With DFT (r2SCAN), we obtain for the (100) surface of SrReO3 in C2/m (12.3 Å film) an E_vac − E_CBM of 2.38 eV.